Q: What does LDA (VWN) give for BaMg6Ag2Au2 (Amm2)?
A: The DOS within ~0.4 eV of EF is 0.512 states/eV per atom.

Q: What does DFT (PBEsol) give for a (0 0 1)-oriented surface of RhCo (P2/m) (6.3 Å thin film)?
A: The WF is 5.13 eV.

Q: What does r2SCAN+rVV10 give for a neutral boron antisite on the silicon site (B_Si) in Fe6BSi2 (P31m) (27-atom simulation cell)?
A: The DOS within ~0.4 eV of EF is 0.438 states/eV per atom, the spin polarisation near the Fermi level is -53.45 %, the total spin magnetic moment of the cell is 40.59 Bohr magnetons and the largest atomic spin magnetic moment is 2.587 Bohr magnetons.

Task: estimate the DFT-LDA result for the neutral bismuth vacancy (V_Bi) in SrAgBiSe3 (P21/m) (24-atom simulation cell, with respect to the elemental phases) (remark: doubtful: it includes the strain energy of another functional's geometry).
Answer: defect formation enthalpy ΔHf 3.62 eV